| crystal | theory | remark | activation barrier from the separately adsorbed reactants [eV] |
|---|---|---|---|
| reaction MoO2Cl2* + H* → MoO2Cl* + HCl* on the Mo(110) surface | rev-vdW-DF2 | this method missed its lab check; probably too high; only an estimate, as no saddle converged | 2.47 |
| elementary step cyclo[CCH(O)CHCHCH]* + O* -> cyclo[CCCH(O)CHCH]* + OH* on the Ru(10-15) surface | optB88-vdW//rev-vdW-DF2 | the same calculation in rev-vdW-DF2 missed its lab check | 1.62 |
| the reaction CHCHCHC* + O* → CCHCHC* + OH* on Rh(211) | r2SCAN+rVV10//rev-vdW-DF2 | the same calculation in rev-vdW-DF2 missed its lab check; the slab's lower magnetic state isn't used | 1.15 |